Simulation summary

When BiCl3 (R-3) is calculated with HSE06+D3, the magnetic moment is 0.0 μB/atom.
We ran HSEsol on LiGaSiS4 (I-4) and found that its magnetic moment is 0.0 μB/atom.
When YSbF8 (P2/m) is calculated with PBE, the magnetic moment is 0.0 μB/atom.
We ran HSEsol on BiTh3Se4Cl (Amm2) and found that its magnetic moment is 0.0 μB/atom.
When Li3RhO3 (Cm) is calculated with r²SCAN, the magnetic moment is 0.0 μB/atom.
When matlockite-type EuOCl is calculated with r²SCAN, the magnetic moment is 2.0 μB/atom.
When La2Ni3Si5 (Ibam) is calculated with r²SCAN, the magnetic moment is 0.0 μB/atom.
We ran r2SCAN+U on Sr3Fe2O5 (Immm) and found that its magnetic moment is 0.0 μB/atom.